formula, symmetry, case, theory, remark, result
α-cristobalite SiO2(101) surface with 4.9 single silanol groups per nm², -, "Ru atom (in HORu; bonded to O, and to 2 O of the surface) of the adsorbed product of the step O-Ru(EtCp)* + H2O + H2O → O-Ru(OH)* + EtCpH + H2O (earlier: Ru(EtCp)(dmpd) binds at O-H and loses dmpd as Hdmpd; dmpd = 2,4-dimethylpentadienyl), adsorbed at a surface density of 0.61 × 10¹⁴ per cm²", r2SCAN ΔSCF on r2SCAN+rVV10 geometries, "its lab check passed, but had no case like this; its calibration, in a metal, may not carry over; the product may have lower forms; less sure, as electrons probably drifted into a level that the hole pulls down; about the mean of a spin-split line; functionals disagree widely; less sure for a transition metal in a compound", "EB(Ru 3d5/2) (adsorbate-free surface E_vac = 0, calibrated to one experimental line) 288.98 eV"
AlN(0001) slab with three F adatoms per four first-layer Al atoms, -, "surface Al atom (bonded to 3 N, and to S of the adsorbate; 1.8 Å below the adsorbate-free surface's top heavy atom) beside intact adsorbed EtSH, adsorbed at a surface density of 1.00 × 10¹⁴ per cm²", r2SCAN ΔSCF on r2SCAN+rVV10 geometries, "its lab check passed, but had no case like this; the slab has an unscreened polarization field; a bond of the surface opens", final-state (screening) contribution to the Al 2p3/2 binding energy shift from the substrate line 0.01 eV
"Si(100)-(2×1), with one NH2 and one H on each dimer, and every NH2 on the same side of the row", -, "Si atom (in SiH3; bonded to 3 H, and to Si of the surface) of reacted Si2H6 (split into H5NSi (with NH2 from the slab, with no bond to the surface) and SiH3 (on Si)), coverage 0.85 per nm²", HSE06 ΔSCF on r2SCAN+rVV10 geometries, "its lab check passed, but had no case like this; other products may be lower", "EB(Si 2p3/2) (adsorbate-free surface E_vac = 0, calibrated to one experimental line) 104.30 eV; Si 2p3/2 binding energy shift relative to the substrate peak 0.94 eV"
a-InGaZnO (In:Ga:Zn = 1:2:1), -, "Ga atom (bonded to 4 O at 1.84 to 1.87 Å) (the lower in coupling of 2 such), defect-free quenched configuration #7", LAK on r2SCAN geometries, "such values missed their lab check; a learned potential made the glass; the sign means little, as η is near 1", quadrupole interaction constant C_Q of the ⁷¹Ga nucleus 9.8 MHz
"reconstructed fluorinated monoclinic HfO2(-111) surface bearing F, after adsorption of 3.1 HF/nm²", -, "removal of one surface atom as H2O(g), 1.31 nm² slab cell", RPBE//r2SCAN+rVV10, "not checked against measurements; a rebuilt layer, which a real surface needn't reach; an upper bound", "removal energy of the most easily removed site found, with surface species providing any ligands 0.48 eV"
amorphous MgAl2O4 with one added Rh atom, -, "charge: 0, configurational average over supercells", r2SCAN meta-GGA, not checked against measurements; a learned potential made the glass; a lower path may be missing, energy barrier to migrate 10 Å from the most stable site 2.21 eV
a-InGaZnO (In:Ga:Zn = 1:4:1), -, "O atom (neighbours Ga at 1.97 Å (which has 6 O), In at 2.12 Å (6 O), Ga at 2.16 Å (5 O), In at 2.16 Å (6 O)), no defects, quench #3, broadening = 1 eV, energy calibrated to expt. ZnO peak", LAK with a full core hole on r2SCAN geometries, such values missed their lab check; a learned potential made the glass, O K-edge absorption threshold (taken at a cross-section of 0.25 Mb) 532.12 eV; O K-edge XAS centroid (528–548 eV) 538.65 eV; energy position of peak 1 of 3 in the O K-edge X-ray absorption near-edge structure 534.7 eV; hν at the 2nd of 3 O K-edge absorption maxima 539.7 eV; energy of the 3rd of 3 absorption maxima at the oxygen K edge 541.8 eV
4H-CSi, -, "complex formed by a substitutional fluorine impurity at the carbon site and a substitutional vanadium impurity at the silicon site, 4H polytype, charge -1, spin 3/2, on the hexagonal site of Si and the quasi-cubic site of C, about Cs symmetry, nucleus: F with 1 Si at 1.62 Å and 1 V at 1.97 Å, part of the defect, 1.97 Å from the atom with the most spin", HSE06 hybrid DFT, -, net spin within the atom's Voronoi cell 0.071 electrons; integrated p spin density inside the atomic PAW sphere 0.023 electrons
Cu, Fm-3m, "cleavage fracture on a (111) plane decorated with Bi_Cu substitutional defects, Bi areal density 6.03 nm⁻², i.e. 1 per 3 in-plane primitive cells, uncharged cell, interlayer spacing 2.06 Å at the cut", r2SCAN meta-GGA, the guests by themselves already part the crystal, cleavage stress σ at an opening of 0.25 Å (unrelaxed) 4.94 GPa; cleavage stress σ at an opening of 0.45 Å (unrelaxed) 6.19 GPa; cleavage stress σ at an opening of 0.59 Å (unrelaxed) 6.38 GPa; cleavage stress σ at an opening of 0.65 Å (unrelaxed) 6.33 GPa; cleavage stress σ at an opening of 0.9 Å (unrelaxed) 5.75 GPa; cleavage stress σ at an opening of 1.4 Å (unrelaxed) 3.67 GPa
"TiN (100) surface, no adsorbates", -, "etch step CH3Cl(g) → CH3 (on 1 Ti) + Cl (on 1 Ti) (CH3Cl breaking its C-Cl bond), 1.16 nm² slab cell", rev-vdW-DF2//r2SCAN+rVV10, not checked against measurements; its electronic state is in doubt, "activation energy Ea, referenced to the adsorbed state 0.43 eV; saddle-point energy relative to the separated reactants -0.02 eV; activation barrier in the reverse direction 1.74 eV; overall barrier (largest rise from any state to a later one) 0.43 eV"
"single hydrogen atom at an oxygen vacancy site in amorphous In-Si-Zn oxide, cation ratio In:Si:Zn = 3:1:2", -, -, HSE06 hybrid DFT, a learned potential made the glass; not checked against measurements, "σ of the lowest single-hop energy barrier over sites, metal-bound H → hydroxyl, charge +1 0.31 eV; σ(Ea,min) over sites for a single metal-to-metal H hop, q = +1 0.58 eV"
Al(CH3CH(CH2)CH3)3 adsorbed on Al/Ni-terminated NiAl(110) precovered with 1.8 acac per nm², -, "1.64 nm² cell, acac: acetylacetonate", rev-vdW-DF2, this method missed its lab check on clean surfaces, adsorbate binding energy (negative = attractive) -1.17 eV
the gas-phase dissociative ionization e⁻ + MoF2Cl4 → MoFCl4⁺ + F + 2 e⁻, -, -, CCSD(T)//ωB97X-D3(BJ), not checked against measurements; some of this molecule's thresholds have a large triples correction, thermochemical threshold at 0 K 12.18 eV
Si2Ti, Cmcm, Mg_i defect, optB86b-vdW on r2SCAN geometries, not checked against measurements; it pushes an atom of Si off its site, "dissolution energy of Mg, referenced to bulk Mg 4.77 eV"
monoclinic O2Zr, -, "C_O-La_Zr complex, charge +3, at a 3-fold site of O, C1 symmetry, local vibrational mode: the 3rd highest of 3", HSE06 at r2SCAN's lattice, "its lab check passed, but had no case like this; the structure may be metastable in r2SCAN", harmonic wavenumber ν̃ 872 cm-1
β-Si3N4(0001) with 6.0 NH2 and 6.0 NH per nm², -, "gain peak (mostly the antisymmetric N-H stretch of weakly hydrogen-bonded NH2 bonded to Si) in the infrared difference spectrum (after less before, reacting groups only, field normal to the surface, 20 cm-1 line width) of the step N-HfCl3* + N2H4 → N-HfCl2(NHNH2)* + HCl (earlier: HfCl4 binds at N-H and loses Cl as HCl), 1.5 nm² cell", r2SCAN+rVV10, such values missed their lab check in r2SCAN+rVV10; the product may have lower forms, band position (harmonic approximation) 3604 cm-1
interstitial Ta in organosilicate glass (SiCOH) with a CH3/Si ratio of 2/3, -, "charge q = +2, EF − E_VBM = Eg/2, mean of the per-cell minimum-energy sites", HSE06 on r2SCAN geometries, not checked against measurements; the glass is a bond-switching model, formation energy with μ_Ta set to the energy of an isolated Ta atom -2.61 eV
amorphous In-Ga oxide (In:Ga = 1:5), -, "O atom (neighbours Ga at 1.81 Å (which has 4 O), Ga at 2.03 Å (6 O), Ga at 2.05 Å (5 O), Ga at 2.19 Å (5 O); 2.34 Å from the defect) at an O vacancy (charge +2; the missing O was bonded to 3 Ga; nearest metals Ga at 2.1 Å, Ga at 2.5 Å, Ga at 2.8 Å, Ga at 3.1 Å and Ga at 3.2 Å)", r2SCAN meta-GGA, "not checked against measurements; a learned potential made the glass; without the cell's charged background, about 0.2 eV higher per unit of positive charge; with the core hole its sign may differ", "initial-state contribution to the O 1s binding energy shift from the average over O atoms in the defect-free film 0.44 eV; O 1s BE shift (initial state only, same atom, defective minus pristine) 0.44 eV"
amorphous-phase InGaZnO4, -, "Zn atom (bonded to 4 O; 2.44 Å from the defect) at interstitial H (charge -1; as H on metal; nearest metals In at 1.8 Å, In at 2.2 Å, Zn at 2.4 Å, Ga at 3.1 Å and Ga at 3.3 Å)", LAK on r2SCAN geometries, such values missed their lab check; a learned potential made the glass; usually not the lowest form at this charge; includes a lasting rearrangement of the glass, ⁶⁷Zn quadrupole coupling C_Q (eQV_zz/h) -21.8 MHz
ordered Hf0.5Zr0.5O2, Pc, "W_Hf-Va_Hf complex, polar orthorhombic phase, Hf and Zr in alternate (001) planes, charge -3, spin 1/2, about C1 symmetry, nucleus: Zr with 7 O at 2.04 to 2.27 Å, 3.49 Å from the atom with the most spin", PBEsol on HSE06 geometries, not checked against measurements, quadrupole interaction constant eQV_zz/h for zirconium-91 22.7 MHz
amorphous In-Zn oxide (In:Zn = 2:1), -, "Zn atom (bonded to 4 O and 1 H; to 4 O without the defect; 1.84 Å from the defect) at an O vacancy holding one H (charge -1; as H on metal; the missing O was bonded to 3 In and 1 Zn; nearest metals In at 1.9 Å, In at 2.1 Å, In at 2.6 Å, Zn at 2.7 Å and In at 2.9 Å)", r2SCAN meta-GGA, "such values missed their lab check; a learned potential made the glass; it may ionize in a larger cell; metals trap two of the electrons, and in HSE06 such forms are almost never as stable as charge +1", ⁶⁷Zn quadrupole coupling C_Q (eQV_zz/h) 35.3 MHz; EFG asymmetry parameter η 0.55
In-Ga-O in the amorphous phase (In:Ga at. ratio 1:2), -, "Ga atom (bonded to 4 O; 3.54 Å from the defect) at an O vacancy holding one H (charge +1; as H on metal; the missing O was bonded to 3 Ga; nearest metals Ga at 1.6 Å, Ga at 2.8 Å, Ga at 2.9 Å, In at 3.1 Å and Ga at 3.5 Å)", LAK on r2SCAN geometries, "such values missed their lab check; a learned potential made the glass; the sign means little, as η is near 1", quadrupole interaction constant C_Q of the ⁷¹Ga nucleus -16.7 MHz
Ga at the (10-12)[1-210] symmetric tilt grain boundary in hcp Ru, -, "substituting for Ru 1.9 Å from the boundary plane, one solute atom per 0.69 nm²", r2SCAN meta-GGA, this method missed its lab check, E_seg relative to a substitutional site in bulk Ru (negative if bound) -0.26 eV
alpha-As2Te3, -, Pd_i defect, HSE06 hybrid DFT, "a lower state may be missing; spin-orbit coupling matters here, and is left out; less sure for a partly filled d or f shell; a charge may not be stable; this method missed its lab check", double donor level (2+/+) above Ev 0.08 eV; double donor level (2+/+) below Ec 0.65 eV; donor level (+/0) above Ev 0.16 eV; donor level (+/0) below Ec 0.57 eV
the gas-phase oxidative addition Ir(hfac)(CO) + SiH2Cl2 → Ir(SiH2Cl)(hfac)Cl(CO), -, hfac: hexafluoroacetylacetonate, PW6B95-D3(BJ)//ωB97X-D3(BJ), the same calculation in ωB97M-V missed its lab check on transition metals' reaction enthalpies, reaction enthalpy ΔHr (298 K) -179.9 kJ mol⁻¹
a-HfO2 on a-Al2O3, -, Hf atom (bonded to 6 O at 1.95 to 2.29 Å; 2.4 Å from the defect's centre; 3.5 Å into the amorphous HfO2 from the interface) at an O vacancy (charge +2; 5.1 Å into the amorphous HfO2 from the interface) in a stack, HSE06 ΔSCF, atoms' shifts narrowly missed their lab check; one small model of the interface; includes a wider rearrangement of the stack; the frozen core made Hf's shifts 21% too large in test molecules, Hf 4f chemical shift from the average binding energy in the bulk-like region of the amorphous HfO2 in the absence of the defect 0.49 eV
amorphous Al2O3 with 7.2 OH per nm², -, "C atom (bonded to 2 H, O and C; one of 4 alike) of intact adsorbed Hf(OEt)4, coverage 0.45 per nm²", r2SCAN ΔSCF on r2SCAN+rVV10 geometries, "not checked against measurements; one small patch, and a learned potential made the glass; the surface is metastable, as it has a lower form; a bond of the surface opens", "core-level C 1s binding-energy shift (relative to C bonded to 2 H, O and C in gaseous Hf(OEt)4) -1.01 eV; initial-state part of the C 1s shift (relative to C bonded to 2 H, O and C in gaseous Hf(OEt)4) -0.22 eV; final-state (screening) part of the C 1s shift (relative to C bonded to 2 H, O and C in gaseous Hf(OEt)4) -0.79 eV"
a free-standing (101) film of 10 cation layers cut from rutile (P42/mnm) GeO2, -, bare, LDA on r2SCAN+rVV10 geometries, not checked against measurements, surface energy σ (mean of both faces) 1.9 J m⁻²; ΔE vs. bulk rutile (P42/mnm) 280.7 meV per cation; size of the vacuum-level shift from one face to the other 0.01 eV
amorphous In-Zn oxide (In:Zn = 5:1), -, "Zn atom (bonded to 4 O; 3.19 Å from the defect) at an O vacancy (charge +2; the missing O was bonded to 2 In and 1 Zn; nearest metals Zn at 2.3 Å, In at 2.3 Å, In at 2.5 Å, Zn at 3.0 Å and Zn at 3.1 Å)", r2SCAN meta-GGA, such values missed their lab check; a learned potential made the glass, ⁶⁷Zn quadrupole coupling C_Q (eQV_zz/h) 14.0 MHz; EFG asymmetry parameter η 0.85
In-Zn-O in the amorphous phase (In:Zn at. ratio 1:5), -, "O atom (neighbours Zn at 1.96 Å (which has 4 O), Zn at 2.01 Å (5 O), Zn at 2.06 Å (5 O), In at 2.11 Å (4 O); 2.49 Å from the defect) at interstitial H (charge -1; as H on metal; nearest metals Zn at 1.7 Å, In at 1.9 Å, Zn at 2.7 Å, Zn at 2.8 Å and Zn at 3.0 Å)", HSE06 ΔSCF on r2SCAN geometries, "not checked against measurements; a learned potential made the glass; usually not the lowest form at this charge; includes a lasting rearrangement of the glass; without the cell's charged background, about 0.2 eV higher per unit of positive charge", XPS chemical shift ΔEb of the O 1s level relative to its mean in the defect-free film -0.47 eV
Ga-Zn-O in the amorphous phase (Ga:Zn at. ratio 5:1), -, "O atom (bonded to 2 Ga and 1 Zn; 3.37 Å from the defect) at interstitial H (charge -1; as a hydroxyl; nearest metals Ga at 2.4 Å, Ga at 2.5 Å, Zn at 2.8 Å, Ga at 2.9 Å and Ga at 3.0 Å)", LAK on r2SCAN geometries, such values missed their lab check; a learned potential made the glass; metals trap two of the electrons; includes a lasting rearrangement of the glass, ¹⁷O quadrupolar coupling constant C_Q 5.53 MHz
MgAl2O4, Fd-3m, "spinel structure, in tension along [111], other stresses relaxed", r2SCAN meta-GGA, -, length of the most stretched Mg–O bond at 0% tensile strain 1.938 Å; length of the most stretched Mg–O bond at 1% tensile strain 1.951 Å; length of the most stretched Mg–O bond at 2.5% tensile strain 1.972 Å; length of the most stretched Mg–O bond at 5% tensile strain 2.013 Å; length of the most stretched Mg–O bond at 7.5% tensile strain 2.059 Å; length of the most stretched Mg–O bond at 10% tensile strain 2.120 Å